Computed values

When a t-Hf0.5Zr0.5O2 (001) slab in vacuum (P42/nmc, 6 cation layers) (indexed on a 3.6 × 3.6 × 5.2 Å cell, Hf and Zr in alternate planes, in-plane lattice relaxed, with areas as cut, bare) is calculated with one-shot HSE06 on r2SCAN+rVV10 orbitals and geometries (remark: not checked against measurements; the film left that phase as it relaxed, and what it became depends on the search; the k-mesh can miss a band edge), the electron affinity (mean of both faces) is 3.02 eV.

When gaseous AsMe2(SiMe3) (name: dimethyl(trimethylsilyl)arsine) is calculated with binary-encounter-Bethe (BEB) theory on G0W0 levels//ωB97X-D3(BJ) (remark: not checked against measurements), the total electron-impact ionization cross section at 10 eV is 0.568 Å², the total electron-impact ionization cross section at 12 eV is 1.78 Å², the total electron-impact ionization cross section at 15 eV is 4.47 Å², the total electron-impact ionization cross section at 20 eV is 10.5 Å², the total electron-impact ionization cross section at 30 eV is 18.4 Å² and the total electron-impact ionization cross section at 50 eV is 23.9 Å².

When the reaction RuCp2* → Ru(cyclo[CCHCHCHCH])(Cp)* + H* on Ru(10-15) precovered with 11.8 H per nm² (1.69 nm² cell) is calculated with harmonic transition-state theory on optB88-vdW//rev-vdW-DF2 (remark: the same calculation in rev-vdW-DF2 missed its lab check on clean surfaces' barriers; may be too fast, as any rise to the separated fragments isn't counted), the log10 of the reaction probability per collision from the gas (300 °C, if the layer doesn't block it) is 0.0.

When a slab of GaN(0001) passivated with NH2 on ¾ of its uppermost Ga atoms and NH3 on the remaining ¼, after one-for-one replacement of NH2 by Br to a coverage of 2.9 Br/nm² (1.05 nm² cell) is calculated with r2SCAN+rVV10 (remark: a rebuilt layer, which a real surface needn't reach; the polar slab has an unscreened field), the highest occupied level of the slab's upper half (relative to vacuum) is -6.27 eV and the lowest unoccupied level of the slab's upper half (relative to vacuum) is -2.96 eV.

When PtF3 adsorbed on Pt(111) is calculated with RPBE//rev-vdW-DF2 (remark: the same calculation in rev-vdW-DF2 missed its lab check), the adsorption energy (negative if bound) is -2.32 eV and the formation energy (against Pt(s), HF(g) and H2(g)) is 2.82 eV.

We ran r2SCAN meta-GGA on a Zn atom (bonded to 4 O at 1.94 to 2.04 Å) (the higher in coupling of 2 such) in a-Ga-Zn-O (cation ratio Ga:Zn = 1:5) (defect-free, quenched sample 6) (remark: such values missed their lab check; a learned potential made the glass) and found that its quadrupole coupling C_Q of ⁶⁷Zn is 16.2 MHz and its field-gradient asymmetry η is 0.69.

We ran rev-vdW-DF2 on WO2Cl2 adsorbed on Si-terminated tetragonal WSi2(112) precovered with 7.2 H per nm² (1.24 nm² cell) (remark: the layer rearranges into a higher form than its reference, and a lower one may exist) and found that its net Bader charge on the adsorbate is -1.87 e, its work function change on adsorption is 0.21 eV and its highest harmonic wavenumber of the adsorbate is 644 cm-1.

When a Zn atom (neighbours O at 1.93, 1.96 and 2.11 Å; H at 1.70 Å; nearest metal Zn at 2.62 Å; 1.7 Å from the defect) at interstitial H (charge -1; as H on metal; nearest metals Zn at 1.7 Å, Zn at 1.7 Å, Zn at 2.1 Å, In at 3.4 Å and Zn at 3.5 Å) in amorphous In-Zn oxide (In:Zn = 1:1) is calculated with r2SCAN meta-GGA (remark: not checked against measurements; a learned potential made the glass; usually not the lowest form at this charge; includes a lasting rearrangement of the glass; without the cell's charged background, about 0.2 eV higher per unit of positive charge; with the core hole its sign may differ), the initial-state Zn 1s binding-energy shift (relative to its element's mean in the defect-free film) is 0.68 eV and the initial-state Zn 1s binding-energy shift (relative to the same atom without the defect) is 0.39 eV.

We ran LC-ωPBE-D3(BJ)/SMD//B3LYP-D4 on the aqueous cleavage of the Si-O bond of Si(C(CH3)3)(OH)2-OSiH3 (a cluster model of a low-k film or a silane's monolayer) by water (3 further explicit waters, in pure water, associative path) (remark: this method missed its lab check) and found that its Gibbs energy barrier at 25 °C (largest rise from the reactants or any minimum reached first) is 121.0 kJ/mol and its log10 of the Eyring rate per bond in s⁻¹ (25 °C, in pure water) is -8.4.

We ran DFT (PBEsol) on the band of the antisymmetric N-H stretch of weakly hydrogen-bonded NH2 bonded to Si (2 modes per cell) at the reacting site after the step N-H* + SiPh(OMe)3 → N-SiPh(OMe)2* + MeOH on β-Si3N4(0001) functionalized with NH2 at 6.0/nm² and NH at 6.0/nm² (1.5 nm² cell) (remark: not checked against measurements; the product may have lower forms; rough, from few k-points) and found that its infrared intensity (per cell, summed over both in-plane directions) is 330 km/mol.

When a Fe interstitial defect (Fe(i)) in TiAlN2 in I4_1/amd (an ordered alloy) is calculated with optB86b-vdW on r2SCAN geometries (remark: not checked against measurements), the solution energy (against bulk Fe) is 6.54 eV.

We ran r2SCAN-D4//ωB97X-D3(BJ) on the gas-phase dissociative electron attachment e⁻ + TeCl(NHtBu) → Te(NHtBu) + Cl⁻ (remark: not checked against measurements) and found that its thermochemical threshold energy at 0 K is -0.80 eV.

When the recoil ejection of SiF2(OH) from the surface of α-cristobalite SiO2(101) with 4.9 F per nm², after adding 3.7 HF per nm² (kick along the outward normal to the group SiF2(OH) as a whole, which has 1 Si-O bond to the surface and whose Si lies 1.03 Å below the highest atom, 1.63 nm² cell at 0 K) is calculated with HSE06 on r2SCAN geometries (remark: not checked against measurements), the frozen-atom removal energy (to take neutral SiF2(OH) far away with every atom frozen) is 6.50 eV.

We ran r2SCAN+rVV10 on rescaled rev-vdW-DF2 geometries on Ni in place of one Mo atom in the top plane of the Mo(111) surface (remark: the same calculation in rev-vdW-DF2 missed its lab check on pure metals) and found that its substitution energy (Ni taken from ferromagnetic solid Ni, Mo returned to solid Mo) is -0.26 eV and its segregation energy (from the like site 5.2 Å deep, negative if this site is favored) is -1.45 eV.

We ran optB86b-vdW on r2SCAN geometries on Ir migration by the vacancy mechanism in Ta2N in P-31m (on Ta's site, paired with a vacancy of Ta) (remark: not checked against measurements; activation energies built on it missed their lab check) and found that its migration barrier (within the (001) plane) is 3.08 eV, its upper bound on the migration barrier (in all three dimensions) is 3.12 eV and its top of the highest hop in which the guest moves (above the lowest guest-vacancy pair) is 1.83 eV.

We ran PW6B95-D3(BJ)//ωB97X-D3(BJ) on the gas-phase formation of SiClI2CH3 and CH4 from SiClI(CH3)2 and HI by protonolysis and found that its reaction enthalpy at 298 K is -72.6 kJ/mol.

When C on Si's site with added F near the interface of nitrided SiO2 on the polar faces of 4H-SiC (0.7 Å into the 4H-SiC from interface 1, the Si face, (0001), of 4H-SiC against nitrided SiO2) is calculated with HSE06 hybrid DFT (remark: one site in one model; shallow levels aren't counted), the stable charge with the Fermi level at the VBM of 4H-SiC is 1 e and the stable charge with the Fermi level at the CBM of 4H-SiC is -1 e.

We ran rev-vdW-DF2 on the reaction H2O* + O* → 2 OH* on Al/Cu-terminated η2-CuAl(001) (axes b < c < a) and found that its O-H distance in the transition state (breaking bond) is 1.17 Å, its H-O distance in the transition state (forming bond) is 1.31 Å, its magnitude of the transition state's imaginary frequency (rigid slab) is 986 cm-1, its net Bader charge on the adsorbate in the transition state is -1.72 e and its zero-point correction to the forward barrier is -0.10 eV.

When a substitutional Na impurity at the C site (Na(C)) in 4H-SiC in P6_3mc (4H polytype, hexagonal (h) C site, charge +3, Na relaxed off the site, like an interstitial beside a vacancy) is calculated with r2SCAN + T-matrix (remark: not checked against measurements; the defect's scattering is probably a little low; a charged defect's resonance can depend on the cell's size), the lowest resonant phonon-scattering frequency (sharp or broad, from the scattering phase shifts) is 3.4 THz.

We ran r2SCAN-D4//ωB97X-D3(BJ) (ωB97X-V for some structures) on the gas-phase oxidative addition Ru(PhEt) + H2S → RuH(PhEt)(SH) (PhEt: ethylbenzene) (remark: the same calculation in ωB97M-V missed its lab check on transition metals' reaction enthalpies) and found that its reaction enthalpy at 298 K is -269.8 kJ/mol.

When lateral S diffusion within the coincidence-lattice interface of Cu(111) on N-terminated TiN(111) (matched at 4:3 surface cells, rotated by 30°, TiN strained by -2.4% and -2.4%) is calculated with DFT (PBEsol) (remark: the same calculation in r2SCAN missed its lab check; an idealized interface), the activation energy including any defect formation (along [-101]) is 0.95 eV, the activation energy including any defect formation (along [1-21]) is 0.95 eV, the activation energy in the easiest direction minus the bulk's is -0.66 eV and the activation energy in the easiest direction minus the bulk's, plus the segregation energy is -0.68 eV.

When splitting of chemisorbed AlCl2F into adsorbed AlCl2 and a fluorine adatom on Al-terminated NiAl(100) is calculated with harmonic transition-state theory on rev-vdW-DF2 (remark: this method missed its lab check on barriers), the log10 of the forward rate constant in s⁻¹ (200 °C) is 8.0, the log10 of the forward rate constant in s⁻¹ (300 °C) is 8.9, the log10 of the forward rate constant in s⁻¹ (400 °C) is 9.6, the log10 of the backward rate constant in s⁻¹ (300 °C, per site at unit coverages) is 9.3 and the log10 of the reaction probability per collision from the gas (300 °C) is 0.0.

When a Ru atom (bonded to 8 C, and to W of the surface) of intact adsorbed RuCpEt(CO)2 on clean W(110) (coverage 0.88 per nm²) is calculated with r2SCAN+rVV10, the shortest bond length Ru-C is 2.06 Å, the longest bond length Ru-C is 2.30 Å, the bond length Ru-W (to the surface) is 2.76 Å and the height above the adsorbate-free surface's top heavy atom is 2.4 Å.

We ran PBEsol ΔSCF on r2SCAN+rVV10 geometries on an N atom (bonded to 2 N, and to Co of the surface) of intact adsorbed benzotriazole on clean Co(0001) (coverage 1.19 per nm²) (remark: its lab check passed, but had no case like this) and found that its core-level N 1s binding energy (from the Fermi level, calibrated to one measured line) is 399.63 eV.

We ran RPBE on Mo diffusion along the coincidence interface of Ru(0001) with O-terminated α-quartz SiO2(0001) (matched at 13:4 surface cells, rotated by 13.9°, SiO2 strained by -0.9% and -0.9%) (remark: the same calculation in r2SCAN missed its lab check; an idealized interface; metastable, as the host can rebuild around the defect) and found that its energy of the Mo interstitial or interstitialcy above the most stable state of Mo there is 0.85 eV.

We ran r2SCAN meta-GGA on a Ga atom (bonded to 4 O; 2.39 Å from the defect) at interstitial H (charge -1; as a hydroxyl; nearest metals Ga at 2.4 Å, Ga at 2.5 Å, Zn at 2.8 Å, Ga at 2.8 Å and Zn at 3.3 Å) in a-Ga-Zn-O (cation ratio Ga:Zn = 1:2) (remark: not checked against measurements; a learned potential made the glass; it may ionize in a larger cell; metals trap two of the electrons, and in HSE06 such forms are almost never as stable as charge +1; includes a lasting rearrangement of the glass; without the cell's charged background, about 0.2 eV higher per unit of positive charge; with the core hole its sign may differ) and found that its initial-state Ga 1s binding-energy shift (relative to its element's mean in the defect-free film) is 0.07 eV and its initial-state Ga 1s binding-energy shift (relative to the same atom without the defect) is 0.54 eV.

We ran rev-vdW-DF2 on r2SCAN+rVV10 geometries on the reaction Al-O + H2 → Al-H + H-O of one molecule with one Al-O bond in amorphous Al2SiO5 network (mean over 3 typical bonds) (remark: barely checked against measurements; a learned potential made the glass; probably about 0.2 eV too low, to judge by coupled cluster on molecules; the search is unsure in glasses with a metal; many such bonds gave no path; at some sites the attacked bond doesn't fully break; at some sites a higher saddle may lie on the way) and found that its transition-state energy (relative to the free gas and the empty glass) is 2.62 eV.

When polar orthorhombic (Pca21) HfO2 with Y on 12.5% of the cation sites and compensating vacancies on 3.12% of the O sites ((001) film at 0% biaxial strain, one quasi-random Hf28Y4O62 cell, uniform polarization reversal through the tetragonal structure) is calculated with DFT (PBEsol) (remark: not checked against measurements; the tetragonal structure is distorted), the switching barrier is 37.0 meV per formula unit, the energy of the reversed state relative to the start, with the dopants left in place is 33.9 meV per formula unit and the spontaneous polarization (half the charge switched along c) is 38.1 μC/cm².

When the gas-phase ligand exchange V(N(CH3)2)4 + AlCl3 → V(N(CH3)2)3Cl + Al(N(CH3)2)Cl2 is calculated with PW6B95-D3(BJ)//ωB97X-D3(BJ) (remark: not checked against measurements), the reaction enthalpy at 298 K is -31.4 kJ/mol.

When IM3 in the hydrolysis of the Si-N bond of Si(NH2)(OH)2-N(SiH3)2 (Si₃N₄ cluster model) by water with NH3 as helper, in aqueous solution (3 further explicit waters, etchant at 1 mol/L, associative path; at this point: adduct) is calculated with ωB97M-V/SMD//B3LYP-D4, the Si-N Wiberg bond order (bond to the leaving group) is 0.38, the intrinsic atomic orbital charge on the central Si is 1.83 e and the intrinsic atomic orbital charge on the leaving N is -1.13 e.

We ran r2SCAN meta-GGA on W at the coincidence boundary between Mo (001) and TiN (001) (substituting for Mo 3.1 Å from the interface plane, one solute atom per 0.79 nm², matched at 8:9 surface cells, rotated by 45°, TiN strained by -0.7% and -0.7%) (remark: not checked against measurements; an idealized interface, with no sites tried inside the TiN) and found that its segregation energy from a substitutional site in bulk Mo (negative if bound) is 0.15 eV.

We ran a mean-field microkinetic model on RPBE//rev-vdW-DF2 (worse than guessing on published processes) on the ZrCl4 → Al(CH3)2Cl → H2 thermal ALD cycle for ZrAl3 on Al-terminated D0₂₃-ZrAl3(110) (doses: 10 Pa for 2 s then 100 Pa for 10 s then 100 Pa for 10 s, with 5 s purges) (remark: this model missed its lab check; saturation is unsure, as dense layers rebuild the surface; no growth of ZrAl3, with solid ZrC favoured; that may be false, as this functional puts deposition too far uphill) and found that its net Al growth per cycle (200 °C) is -0.026 atoms/nm² and its net Zr growth per cycle (200 °C) is 0.00 atoms/nm².